{"formula": "BaPd2Bi2", "sg": "P4/nmm", "xc": "PBEsol, from the Fermi surface", "mean free-carrier plasma frequency ω_pl [eV]": 3.94}
{"formula": "Y3RhAu", "sg": "R3", "xc": "r2SCAN, from the Fermi surface", "mean free-carrier plasma frequency ω_pl [eV]": 1.44}
{"formula": "Bi2Ag2Ba", "sg": "P4/nmm, no. 129", "xc": "r2SCAN, from the Fermi surface", "mean free-carrier plasma frequency ω_pl [eV]": 3.94}
{"formula": "Nb5B8Cl2", "sg": "R-3m, no. 166", "xc": "r2SCAN, from the Fermi surface", "mean free-carrier plasma frequency ω_pl [eV]": 5.08}
{"formula": "Nb3Al2C", "sg": "P4132", "xc": "r2SCAN, from the Fermi surface", "mean free-carrier plasma frequency ω_pl [eV]": 2.13}
{"formula": "Tl5Cs3", "sg": "Cmcm, no. 63", "xc": "r2SCAN+rVV10, from the Fermi surface", "mean free-carrier plasma frequency ω_pl [eV]": 1.72}
{"formula": "Ga3Ti2", "sg": "P4/m, no. 83", "xc": "r2SCAN+rVV10, from the Fermi surface", "mean free-carrier plasma frequency ω_pl [eV]": 3.61}
{"formula": "Th2CuTe6", "sg": "Pm, no. 6", "xc": "a sum over the Fermi surface (r2SCAN on LDA's structure, without spin-orbit coupling)", "mean free-carrier plasma frequency ω_pl [eV]": 3.83, "min. plasma freq. over all directions [eV]": 0.23, "maximum directional plasma frequency ω_p,max [eV]": 6.62, "√⟨v_F²⟩ [10⁵ m/s]": 12.56, "ρ × λ [10⁻¹⁶ Ω m²]": 42.2, "resistivity times electron mean free path along the axis where the product is smallest [10⁻¹⁶ Ω m²]": 14.1}